DFT results

- α-quartz GeO2 (P3121), B on Ge's site, net spin 1 μB at charge 0 and 0 μB at charge -1: HISS (remark: such values missed their lab check) E$_{em}$^vert (e⁻ capture, initial q = 0) 1.71 eV, vertical photoionisation energy for electron release from charge state -1 5.70 eV, vertical emission energy for radiative hole capture at charge state -1 1.22 eV, E$_{opt}$ (vertical), hole photoionization to the valence band from charge 0 5.20 eV
- the reaction RuCl* → Ru* + Cl* on Al/Ru-terminated RuAl(110): r²SCAN+rVV10//rev-vdW-DF2 (remark: the same calculation in rev-vdW-DF2 missed its lab check; the slab's lower magnetic state isn't used) forward activation barrier from the adsorbed reactant 0.55 eV
- aminated m-HfO$_2$(001) (bridging NH$_2$: 3.8 nm⁻², bridging OH: 3.8 nm⁻²), band of the O-H stretch of hydrogen-bonded OH bonded to three Hf (one mode per cell) at the reacting site after the step N-H* + HfCl4 → N-HfCl3* + HCl, cell area 1.1 nm²: r²SCAN+rVV10 (remark: such values missed their lab check in r2SCAN+rVV10; the product may have lower forms; rough for a hydrogen-bonded group) anharmonic frequency (Morse estimate) 3325 cm-1
- oxidation of the In–Sb bond in the InSb cluster model InCl$_2$(H$_2$O)-SbH$_2$ by Br$_2$ in aqueous solution, with 3 extra water molecules treated explicitly, 1 mol L⁻¹ etchant, oxidation via a multistep mechanism: ωB97M-V/SMD//B3LYP-D4 (remark: this method missed its lab check; no saddle was found, so a constrained structure stands in for it; includes the metal's uptake of water; the metal may hold too few waters) electronic energy of the first transition state relative to the separated reactants (Sb-Br forms and Br-Br breaks) -45.4 kJ/mol
- a-InGaZnO (In:Ga:Zn = 1:4:1), O atom (bonded to 3 Ga; 2.83 Å from the defect) at an O vacancy holding one H (charge -1; as H on metal; the missing O was bonded to 1 In and 2 Ga; nearest metals Ga at 1.8 Å, Ga at 2.0 Å, In at 2.5 Å, Zn at 3.3 Å and Ga at 3.4 Å): r2SCAN (remark: such values missed their lab check; a learned potential made the glass; it may ionize in a larger cell; metals trap two of the electrons, and in HSE06 such forms are almost never as stable as charge +1) ¹⁷O NMR quadrupolar coupling parameter C_Q 5.80 MHz, EFG tensor asymmetry 0.14
- interstitial Nb in amorphous Ti$_{38}$B$_{25}$N$_{37}$, optimized from starting points in the largest free-volume pockets, avg. over sites: PBEsol on r²SCAN geometries (remark: the same calculation in r2SCAN missed its lab check; a learned potential made the glass; the glass settled further at some sites; single hops understate the barrier to diffusion) lowest single-hop migration barrier 2.24 eV, solution energy at the easiest hop's saddle against bulk Nb 1.32 eV
- monoclinic ZrO2 (P21/c), Os on Zr's site, charge -3, spin 1/2, about C1 symmetry, nucleus: Zr with 7 O at 2.06 to 2.22 Å, 3.55 Å from the atom with the most spin: DD-PBE0 on HSE06 geometries (remark: hardly checked against measurements for such a metal; this charge is never the stable one; the isotropic part is numerically unsure by about 3 MHz; the isotropic part lacks core polarization) ⁹¹Zr Fermi contact term A$_{iso}$ -5.50 MHz
- amorphous Ga-Zn oxide (Ga:Zn = 1:5), Zn atom (bonded to 3 O; to 4 O without the defect; 2.71 Å from the defect) at interstitial H (charge +1; as a hydroxyl; nearest metals Zn at 2.5 Å, Zn at 2.6 Å, Zn at 2.6 Å, Zn at 2.7 Å and Zn at 2.7 Å): r2SCAN (remark: not checked against measurements; a learned potential made the glass; includes a lasting rearrangement of the glass; without the cell's charged background, about 0.2 eV higher per unit of positive charge; with the core hole its sign may differ) initial-state Zn 1s core-level binding energy shift relative to the Zn average in the defect-free film 0.61 eV, initial-state Zn 1s core-level shift (CLS) from the same atom's binding energy in the pristine structure 0.31 eV